We ran r2SCAN on glaserite-type rubidium lutetium double phosphate and found that its mass per unit volume is 4.63 g/cm³.
When La₂Ag₃In₄Al (P4̄m2, tetragonal) is calculated with r2SCAN, the mass per unit volume is 7.44 g/cm³.
When Ag₂TaF₈ (C2/m, monoclinic) is calculated with r2SCAN+rVV10, the mass per unit volume is 5.80 g/cm³.
When CaZnO₂ (P3₁21, trigonal) is calculated with r2SCAN (remark: elastically unstable), the mass per unit volume is 4.15 g/cm³.
When La2Rh4SbAs3 (P-4m2) is calculated with r2SCAN, the mass per unit volume is 8.86 g/cm³.
When SrRhF6 (Fm-3m) is calculated with r2SCAN, the mass per unit volume is 3.15 g/cm³.
We ran r2SCAN on Ca2Au3Al4Si (P-4m2) and found that its mass per unit volume is 6.79 g/cm³.
When CuAu₄Zn₂Ge (R3̄m, rhombohedral) is calculated with r2SCAN, the mass per unit volume is 13.6 g/cm³.
When Ba₄ZnIr₃O₁₂ (R3̄m, rhombohedral) is calculated with r2SCAN, the mass per unit volume is 8.26 g/cm³.
We ran r2SCAN on YSbO₄ (I4₁/a, tetragonal) and found that its mass per unit volume is 6.04 g/cm³.
We ran r2SCAN on BaRuGaP (P4/nmm, tetragonal) (remark: elastically unstable) and found that its mass per unit volume is 5.84 g/cm³.
When YTeSe (Immm, orthorhombic) is calculated with r2SCAN+rVV10, the mass per unit volume is 5.93 g/cm³.